DFT results

gaseous PtCl2(tmeda), name: dichloro(tetramethylethylenediamine)platinum by ωB97M-V//ωB97X-D3(BJ) -> Pt 5d component of the MO emptied upon vertical ionization 56 %, Cl 3p component of the MO emptied upon vertical ionization 42 %, r_rms (ionized orbital, vertical ionization) 1.8 Å
gaseous Pt(CO)3(py), name: tricarbonyl(pyridine)platinum by ωB97M-V//ωB97X-D3(BJ) -> Pt 5d component of the MO emptied upon vertical ionization 56 %, N 2p component of the MO emptied upon vertical ionization 16 %, C 2p component of the MO emptied upon vertical ionization 9 %, O 2p component of the MO emptied upon vertical ionization 5 %, Pt 6s component of the MO emptied upon vertical ionization 4 %, r_rms (ionized orbital, vertical ionization) 1.8 Å